DFT results

Within r²SCAN+rVV10, a disordered solid solution of SiS0.222Se1.778 [Ibam] is found to have a mixing energy per atom (ΔE_mix) of 1.7 meV atom⁻¹, a mixing enthalpy interaction parameter of 0.026 eV per shared site, a mass density of 3.51 g/cm3 and an excess volume over the linear Vegard interpolation between end members of 0.3 %.